Computed values

Formula & Space group & Method & Result \\
\hline
Li2B2S5 & C2/c & r²SCAN+rVV10 & ΔE$_{f}$ -0.85 eV per atom \\
monoclinic AgCd$_{2}$GaTe$_{4}$ & Cm & r²SCAN+rVV10 & average volume per atom 32.4 Å3/atom \\